Simulation summary

Task: estimate the r²SCAN+rVV10 result for orthorhombic LaSb2 (lanthanum diantimonide) in Cmce.
Answer: density 6.90 g/cm^3, decomposition energy (negative if stable) -10 meV/atom, cohesion energy 4.32 eV/atom and density of states at the Fermi level 0.27 per eV per atom

Q: What does DFT (r2SCAN) give for Sr5Si2P6 in Pbam?
A: The density is 3.47 g/cm^3, the decomposition energy (negative if stable) is 63 meV/atom and the cohesion energy is 4.03 eV/atom.

Q: What does DFT (r2SCAN) give for AlTa2O6 in Cmmm (no spin)?
A: The density is 8.35 g/cm^3 and the cohesion energy is 7.12 eV/atom.

Task: estimate the r²SCAN+rVV10 result for monoclinic NbIrTe4 (niobium iridium tetratelluride) in P2/m.
Answer: density 8.08 g/cm^3, decomposition energy (negative if stable) 184 meV/atom, cohesion energy 4.35 eV/atom and density of states at the Fermi level 0.31 per eV per atom